Computed values

Compound  Space group  Method  Result
CaHf4Pd5  P4/mmm  r²SCAN  unscreened plasma energy of free electrons 4.58 eV; least unscreened plasma energy over polarisations 3.52 eV; lowest plasmon 11.66 eV; plasmonic quality −ε1/ε2 at 633 nm 0.79; sunlight absorbed by an opaque piece 37 %; daylight through a 10 nm film 51 %
CaRh₂Cu₄  I4/mmm  r²SCAN  unscreened plasma energy of free electrons 4.59 eV; least unscreened plasma energy over polarisations 4.41 eV; lowest plasmon 9.71 eV; plasmonic quality −ε1/ε2 at 633 nm 0.33; sunlight absorbed by an opaque piece 38 %; daylight through a 10 nm film 27 %
CaY₃Pt₈  P3m1  r²SCAN  unscreened plasma energy of free electrons 2.91 eV; least unscreened plasma energy over polarisations 2.82 eV; plasmonic quality −ε1/ε2 at 633 nm 0.02; sunlight absorbed by an opaque piece 41 %; daylight through a 10 nm film 22 %; width of hyperbolic range 0.00 eV
Cu₂Ag₅  I4/mmm  r²SCAN  unscreened plasma energy of free electrons 8.79 eV; least unscreened plasma energy over polarisations 8.67 eV; plasmonic quality −ε1/ε2 at 633 nm 8.0; sunlight absorbed by an opaque piece 13 %; daylight through a 10 nm film 56 %; width of hyperbolic range 0.00 eV